Within r2SCAN meta-GGA, a neutral Ru vacancy in LaRu2In2B (space group P4/mmm) (24-atom cell) is found to have an electronic DOS in a window of about ±0.4 eV centered on the Fermi energy of 0.466 states/eV per atom.
Sc3FeC3 (space group Cmcm) was studied in HISS, where its electronic DOS in a window of about ±0.4 eV centered on the Fermi energy equals 0.274 states/eV per atom, its near-E<sub>F</sub> spin polarization equals 18.07 % and its largest atomic spin magnetic moment equals 2.170 μ_B.